First-principles data

compound & symmetry & case & method & remark & result \\
\hline
TaMo$_{2}$Si$_{6}$ & C222 & V$_\text{Ta}^{×}$, calculated in a cell of 36 atoms & sX-LDA & - & DOS within ~0.4 eV of E$_{F}$ 0.271 states/eV per atom \\
Hf$_{5}$Ti$_{2}$C$_{3}$N$_{4}$ & R3m & Ge$_\text{C}$ (next to 3 Hf and 3 Ti), dopant: Ge, 11.1% & PBEsol & doubtful: the average over energy may be far from the value at the Fermi level itself, and can even change the other way & DOS within ~0.4 eV of E$_{F}$ 0.280 states/eV per atom \\
Sc8FeCu2 & C2/m & neutral Sc interstitial, 33-atom cell & r2SCAN+rVV10 & - & DOS within ~0.4 eV of E$_{F}$ 0.739 states/eV per atom \\
Sr4Ti4O11 & Pmm2 & neutral Sr vacancy (site 1 of 4), 38-atom cell & MS1 & - & DOS within ~0.4 eV of E$_{F}$ 0.113 states/eV per atom; spin polarization ratio near the Fermi energy 36.75 %; total spin moment m$_{s}$ of the cell 1.998 μB; maximum local spin moment 0.181 μB \\
AuCuAl & Ama2 & V$_\text{Cu}^{×}$, calculated in a cell of 36 atoms & r²SCAN & - & DOS within ~0.4 eV of E$_{F}$ 0.253 states/eV per atom \\
HfZrSe$_{2}$Te$_{2}$ & P3m1 & Te$_\text{Se}^{×}$ (site 2 of 4), calculated in a cell of 48 atoms & rVV10 & - & DOS within ~0.4 eV of E$_{F}$ 0.257 states/eV per atom \\
Y$_{2}$PdGa$_{7}$ & P4mm & V$_\text{Ga}^{×}$ (site 1 of 5), calculated in a cell of 30 atoms & r2SCAN+D3(BJ)-ATM & - & DOS within ~0.4 eV of E$_{F}$ 0.312 states/eV per atom \\
ZrS & P4/nmm & - & HSEsol & - & DOS within ~0.4 eV of E$_{F}$ 0.471 states/eV per atom \\
rock-salt lanthanum monosulfide & - & - & LDA & - & DOS within ~0.4 eV of E$_{F}$ 0.536 states/eV per atom \\
MgCrPd$_{6}$ & Pmmm & - & BEEF-vdW & - & DOS within ~0.4 eV of E$_{F}$ 0.984 states/eV per atom; maximum local spin moment 3.171 μB \\
Nb$_{2}$CrMo$_{3}$ & R-3m & - & HSE12s & - & DOS within ~0.4 eV of E$_{F}$ 0.664 states/eV per atom; energy of mixing ΔE$_{mix}$ (reference states: NbCr$_{2}$ and NbMo$_{2}$, both in space group Fd-3m) -19.01 meV per atom \\
MgNi$_{4}$Al$_{8}$ & C2/m & Ni$_\text{Al}^{×}$ (10-fold site), calculated in a cell of 26 atoms & HSEsol & - & DOS within ~0.4 eV of E$_{F}$ 0.280 states/eV per atom \\